Simulation summary

Calculations on Va_Si–F_i in c-Si (charge state -1, Cs symmetry) with PBEsol at r2SCAN's lattice (remark: the ground state's spin is unsure) yield a length of the F–Si bond at the defect center in a supercell of 64 lattice sites with single-k-point sampling of 1.651 Å. Calculations on As_Si–F_O in α-quartz SiO2 (defect charge 0, C1 point symmetry) with PBEsol at r2SCAN's lattice yield a fluorine–silicon bond distance in the defect center of 1.581 Å. With HSE06 at r2SCAN's lattice, we obtain for the point defect F_C in 4H-SiC (4H, q = +3, Cs symmetry) a smallest bond length r(F–Si) at the defect centre of 1.886 Å.